Compound  Symmetry  System  Theory  K0 [GPa]
PbSi2Ge3  No. 44  -  PET-MAD-S 1.6 (machine-learned potential)  63
HfTiPdZn  No. 123  2/2 SL  MACE-MPA-0 (machine-learned potential)  111